First-principles data

BN in F-43m, cubic, beryllium-on-boron substitution complexed with hydrogen in an interstitial position (Be_B–H_i), charge -1, spin 1/2, about C3v symmetry, nucleus: B with 4 N at 1.54 to 1.59 Å and 1 H at 1.62 Å, 1.62 Å from the atom with the most spin, mean of 3 alike
functional: PBEsol on HSE06 geometries
remark: this charge is never the stable one
isotropic ¹¹B hyperfine coupling a: 4.49 MHz
axial ¹¹B hyperfine coupling b (A∥ = a + 2b): 2.48 MHz
quadrupole coupling eQVzz/h of ¹¹B: -0.43 MHz
net spin on the atom (in its Voronoi cell): 0.009 electrons